Task: estimate the optB88-vdW//rev-vdW-DF2 result for Cl-covered TaSi2(10-12) surface with Si termination (atomic Cl adlayer) (1.53 nm² of surface per periodic cell) (remark: not checked against measurements; the surface itself rearranges; at best metastable in rev-vdW-DF2; may be far too high, as forms that rebuild the surface were set aside).
Answer: mean energy of formation per adsorbate from Cl2(g) at 12.4 per nm² -1.62 eV

Task: estimate the HSE06 result for a defect pair of a substitutional silicon impurity at the aluminum site and the oxygen self-interstitial in α-aluminum(III) oxide in R-3c, #167 (charge-state-specific ground-state geometry) (remark: not checked against measurements).
Answer: transition level ε(+/-) measured from the VBM 3.90 eV, rate of change with pressure of ET − EV for the (+1/-1) level -1 meV/GPa and pressure coefficient of EC − ε(+1/-1) 52 meV/GPa

Task: estimate the scalar-relativistic r²SCAN result for the boron–tantalum neutral-atom pair in isolation (spin-polarized (unrestricted), lowest state found).
Answer: net number of unpaired electrons at 0.15 Å 2, net number of unpaired electrons at 0.2 Å 2, net number of unpaired electrons at 0.4 Å 2, net number of unpaired electrons at 0.45 Å 2, net number of unpaired electrons at 0.5 Å 2 and net number of unpaired electrons at 0.6 Å 2

Task: estimate the r²SCAN+rVV10 result for a C atom (bonded to H, O and 2 C; one of 3 alike) of gaseous triisopropoxoaluminium (Al(OiPr)3) (free molecule).
Answer: internuclear distance of the carbon-hydrogen bond 1.10 Å, internuclear distance of the carbon-oxygen bond 1.42 Å and r(C-C) 1.52 Å

Q: What does r²SCAN with semicore states give for an O atom (bonded to 4 In at 2.11 to 2.22 Å) in amorphous In2O3 (defect-free, quenched sample 4) (remark: such values missed their lab check; a learned potential made the glass)?
A: The electric quadrupole coupling constant C_Q of the O-17 nucleus is -2.01 MHz.

Task: estimate the LAK on r²SCAN geometries result for an O atom (bonded to 2 In and 1 Ga; 2.62 Å from the defect) at an O vacancy holding two H (charge +2; as one H on metal and a hydroxyl; the missing O was bonded to 3 In and 1 Zn; nearest metals Zn at 1.9 Å, In at 2.0 Å, In at 2.3 Å, In at 2.9 Å and Zn at 3.7 Å) in amorphous In-Ga-Zn-O (In:Ga:Zn = 1:1:2) (remark: such values missed their lab check; a learned potential made the glass).
Answer: electric quadrupole coupling constant C_Q of the O-17 nucleus 5.58 MHz

Q: What does CCSD(T)//ωB97X-D3(BJ) give for the gas-phase dissociative electron attachment e⁻ + SiMeBr2 → SiMeBr⁻ + Br (remark: not checked against measurements)?
A: The Eth (thermochemical, 0 K) is 1.59 eV.

Task: estimate the r2SCAN result for a Ga atom (bonded to 4 O; 3.40 Å from the defect) at an O vacancy (charge +2; the missing O was bonded to 1 In, 1 Ga and 1 Zn; nearest metals Ga at 2.2 Å, In at 2.3 Å, Zn at 2.3 Å, Zn at 2.7 Å and Zn at 3.2 Å) in amorphous InGaZnO4 (cooled at 3 K/ps) (remark: not checked against measurements; a learned potential made the glass; without the cell's charged background, about 0.2 eV higher per unit of positive charge; with the core hole its sign may differ).
Answer: Ga 1s XPS binding energy shift (initial-state approximation) referenced to the mean of all Ga sites in the defect-free film 0.09 eV and change in the atom's initial-state Ga 1s binding energy on introducing the defect 0.09 eV

Task: estimate the LDA result for ZB GaN containing 8.33% calcium and 8.33% germanium (cation basis) (stress-free, Ga40Ca4Ge4N48 SQS supercell, one configuration) (remark: not checked against measurements).
Answer: ΔE relative to wurtzite 2.0 meV per formula unit

Task: estimate the B2GP-PLYP-D3(BJ)//ωB97X-D3(BJ) result for the gas-phase dissociative electron attachment e⁻ + dmamp → (CH3)2NCH2C(CH3)2 + O⁻ (parent molecule: 1-dimethylamino-2-methyl-2-propoxyl radical) (remark: not checked against measurements).
Answer: Eth (thermochemical, 0 K) 2.35 eV

Task: estimate the r2SCAN result for the rhenium self-interstitial in Al6Re in Cmcm, #63 (Re interstitial in a split configuration with the Al atom at an Al site, Re-Al axis ≈ ⟨-112⟩).
Answer: point-defect relaxation volume from a 112-site supercell calculation 10.4 Å^3

Q: What does LDA give for the antipolar Pbca phase of Hf0.5Zr0.5O2 with 6.25% Ge substitution on the cation sublattice (εxx = εyy = +3% referred to the polar phase's (111) plane, this phase's own lowest-energy orientation, one SQS realization, Hf15Zr15Ge2O64) (remark: not checked against measurements)?
A: The pseudocubic short-axis length is 5.029 Å, the intermediate pseudocubic lattice constant is 5.058 Å and the long-axis lattice parameter of the pseudocubic cell is 5.242 Å.

Q: What does ωB97X-D3(BJ) give for gaseous PbOF2⁻ (doublet, anion of: difluorooxolead)?
A: The vibrational zero-point energy is 0.107 eV.

Q: What does optB88-vdW//rev-vdW-DF2 give for the bond scission of adsorbed CH3NH2 that gives CH3NH* and H* on rhodium (111) (remark: not checked against measurements)?
A: The energy of reaction with all species adsorbed separately is 0.17 eV.

Task: estimate the HSE06 result for a Si atom (bonded to 1 H at 1.47 Å and 3 N at 1.71 to 1.76 Å; 2.0 Å into the amorphous Si3N4 from the interface) in a stack of SiO2 on Si3N4 (remark: one small model of the interface).
Answer: ground-state IAO charge of Si 1.28 e

Task: estimate the r²SCAN on r²SCAN+rVV10 geometries result for one H2 molecule in ZrO2 glass (remark: not checked against measurements; a learned potential made the glass; for the intact gas, which may also react with the glass; in some cells the gas reacts beyond the saddle, or a lower path may be missing).
Answer: median percolation barrier for permeation through 5 glass cells, each measured from the free gas 2.15 eV and activation energy for diffusion, from the most stable site to the top of the easiest path through the glass (median of 5 cells) 1.71 eV